DFT (PBE) predicts that the (11-20) surface plane of hexagonal ScTlS2 (P63/mmc, no. 194) (7.6 Å thick) has a calculated smallest direct gap of 1.849 eV.